Calculated properties

lanthanum replacing hafnium paired with a vacancy of oxygen at the 180-degree domain wall on (100) in polar orthorhombic (Pca21) HfO₂, X_2^- mode keeps its sign across the DW, polar layers unshifted, q = +1, pair at (0, 0, 0) and (0.25, -0.25, -0.25) in the nonpolar reference cell, O_3c site, 1 pair/51 Å² of DW by LDA on r²SCAN+rVV10 geometries (remark: not checked against measurements; uncorrected for its images' field, which can attract the wall) → defect energy offset between the two domains, magnitude 0.866 eV
amorphous In-Zn oxide (In:Zn = 2:1), Zn atom (with a share of the trapped electrons; neighbours O at 1.90, 1.94 and 2.19 Å; nearest metal In at 2.72 Å; 1.76 Å from the defect) at an O vacancy holding one H (charge -1; as H on metal; the missing O was bonded to 3 In and 1 Zn; nearest metals Zn at 1.8 Å, In at 1.8 Å, In at 2.2 Å, Zn at 2.9 Å and In at 3.2 Å) by HSE06 ΔSCF on r²SCAN geometries (remark: not checked against measurements; a learned potential made the glass; it may ionize in a larger cell; metals trap two of the electrons, and in HSE06 such forms are almost never as stable as charge +1; without the cell's charged background, about 0.2 eV higher per unit of positive charge) → ΔBE(Zn 2p) relative to the Zn mean in the defect-free film -0.04 eV
Ga₂O₃ (amorphous), H atom (of a hydroxyl; nearest O at 0.985 and 1.79 Å; its O has Ga at 1.85 Å (which has 4 O), Ga at 2.16 Å (5 O)) at an O vacancy holding two H (charge +2; as one H on metal and a hydroxyl; the missing O was bonded to 3 Ga; nearest metals Ga at 1.8 Å, Ga at 1.8 Å, Ga at 2.6 Å, Ga at 3.1 Å and Ga at 3.5 Å) by DFT-r2SCAN (remark: such values missed their lab check, which had only other elements; a learned potential made the glass) → ²H NMR quadrupolar coupling parameter C_Q 0.229 MHz, η_Q 0.11
gaseous NbFCl4, name: tetrachlorofluoroniobium by binary-encounter-Bethe (BEB) theory on Hartree-Fock orbitals with an ωB97M-V threshold (remark: not checked against measurements; Hartree-Fock's electronic state may differ from DFT's) → total cross section for ionization by electron impact at 100 eV 15.5 Å², total cross section for ionization by electron impact at 200 eV 12.5 Å², total cross section for ionization by electron impact at 500 eV 7.43 Å², total cross section for ionization by electron impact at 1000 eV 4.53 Å²
m-hafnium dioxide, fluorine on the oxygen site complexed with an oxygen monovacancy, O sites with 4 Hf ligands, mean bond length 2.20 Å, and 3 Hf ligands, mean bond length 2.08 Å, net spin moment 0 μB when the charge is +1 and 1 μB when it is 0 by DD-r²SCAN → configuration coordinate displacement ΔQ for the +1/0 transition 2.48 amu^½ Å, largest shift in atomic position between the relaxed +1 and 0 charge states 0.13 Å
LuPtSn (space group P-62m), r2SCAN structure by LAK → G/A (ballistic) across (0001) 0.406 ×10¹⁵ S/m², G/A (ballistic) across (101̄0) 0.181 ×10¹⁵ S/m², G/A (ballistic) across (112̄0) 0.175 ×10¹⁵ S/m², G/A (ballistic) across (101̄1) 0.377 ×10¹⁵ S/m²
CH₃F(ads) on TaSi₂(101̄2) with Si termination by detailed balance with unit sticking on optB88-vdW//rev-vdW-DF2 (remark: the same calculation in rev-vdW-DF2 missed its lab check on binding energies) → log10 k_des (s⁻¹) at 200 °C 11.5, log10 k_des (s⁻¹) at 300 °C 11.8, log10 k_des (s⁻¹) at 400 °C 12.0
amorphous In-Ga-Zn oxide (In:Ga:Zn = 5:1:3), In atom (bonded to 6 O; 2.58 Å from the defect) at an O vacancy (charge +2; the missing O was bonded to 1 In, 1 Ga and 2 Zn; nearest metals Zn at 2.0 Å, Zn at 2.3 Å, In at 2.6 Å, Ga at 2.9 Å and Ga at 3.2 Å) by DFT-r2SCAN (remark: such values missed their lab check, which had only other elements; a learned potential made the glass; includes a lasting rearrangement of the glass) → indium-115 quadrupolar coupling C_Q 206 MHz, η_Q 0.42
gaseous Mo(OH)⁻, quintet, anion of: hydroxomolybdenum by ωB97M-V//ωB97X-D3(BJ) → electronic energy difference E(septet) − E(quintet) 0.37 eV
4H-carborundum, iridium on the silicon site, global-minimum configuration found for each charge state by DD-r²SCAN (remark: not checked against measurements) → P_min (q = +1, E_F at VBM), lowest principal value of the elastic dipole tensor P_ij (P > 0 for expansion) 5.2 eV, P_2 (principal elastic dipole components ordered P_1 ≤ P_2 ≤ P_3, positive = expansive), q = +1, E_F = E_VBM 9.7 eV, highest principal component of the elastic dipole tensor, P_max (charge state +1, Fermi level at the valence band maximum, positive for expansion of the host) 9.7 eV
Langmuir–Hinshelwood step cyclo[C(CHCH₃)CHCHCHCHCH](a) + O(a) → cyclo[C(CHCH₂)CHCHCHCHCH](a) + OH(a) over Mo(321) by r²SCAN+rVV10//rev-vdW-DF2 (remark: not checked against measurements) → reaction energy with each species adsorbed separately 0.25 eV
NH₂/NH-terminated amorphous Si₃N₄ (4.3 NH₂/nm², 4.3 NH/nm²), reaction MoOF4 → MoOF3* + F*, supercell area 1.16 nm², p_gas = 10 Pa by transition-state theory on HSE06-D3(BJ)//r²SCAN+rVV10 (remark: r2SCAN+rVV10 missed its lab check on sticking probabilities; an electron probably moves on adsorption; its edge-sharing tetrahedra may be unusually reactive; one patch of a glass that a learned potential made; the slab has a lower form; with estimated vibrations) → decadic logarithm of the rate coefficient in s⁻¹ for reaction out of the adsorbed state at 250 °C 1.2